## Pd2PtTi (space group P4/mmm, no. 123)
hybrid DFT (HSE06) results
bulk modulus K: 221 GPa

## Se6Sn2Ti (space group P-31m, no. 162)
HSE06+D3(BJ) results
bulk modulus K: 41 GPa

## AlAs3B2InP (space group Cm, no. 8)
SevenNet-0 (machine-learned potential) results
bulk modulus K: 68 GPa

## Mg3RuSc2 (space group P4/mmm, no. 123)
DFT (PBEsol) results
bulk modulus K: 58 GPa

## Ba2AuP (space group R-3m)
PET-OMAD-S (machine-learned potential) results
bulk modulus K: 28 GPa

## ZrNiCuAl (space group P-3m1)
PET-OMat-S (machine-learned potential) results
bulk modulus K: 133 GPa

## Ni4Sb4Ti2Zr (space group I-42m, no. 121)
PET-OMat-S (machine-learned potential) results
bulk modulus K: 106 GPa

## BaNa2S2 (space group I4/mmm, no. 139)
BEEF-vdW results
bulk modulus K: 34 GPa

## IrNbW2 (space group P42/mmc, no. 131)
DFT (PBEsol) results
bulk modulus K: 303 GPa

## CaRhN (space group P4/mmm)
DFT (PBEsol) results
bulk modulus K: 115 GPa

## Ag2In2SSe3 (space group C2)
PET-OMAD-S (machine-learned potential) results
bulk modulus K: 49 GPa

## MgCaPt2Al2 (space group P-3m1)
DFT (PBEsol) results
bulk modulus K: 79 GPa